Calculated properties

compound, space group, system, method, remark, result
CaFeC, P4/nmm, "(101) surface, 12.6 Å film", HSE12s, -, computed band gap 0.00 eV
Sc2VAsO8, #119, -, revTPSS, -, m_e* 1.89 mₑ
HfPt3Se8, -, "substitutional Fe impurity at the Pt site (Fe_{Pt}) (site 2 of 2) in a sheet, 1 in 9", HSE06, -, work function 5.70 eV
Zr3Ti2S10, C2/m, "sheet, 1 layer", r2SCAN+D3(BJ), -, m_e* 0.75 mₑ
Zr2Sn, #139, "neutral interstitial Zr (Zr_{i}), 27-atom cell, Sn-rich", GAM, doubtful: it includes the strain energy of another functional's geometry, E_f 7.09 eV
Ni5GeS2, #139, "ultrathin sheet, 2 layers", LDA, -, computed band gap 0.00 eV
ZrTi4Mn (010) surface, #12, 8.9 Å film, HSE06, -, work function 4.07 eV
Cd4Hg2SeTe5, P3m1, "neutral Te vacancy (site 1 of 5), 36-atom cell", HSE06, -, average displacement of first-nearest-neighbor atoms away from the defect site -0.079 Å; max. displacement of host atoms 1.927 Å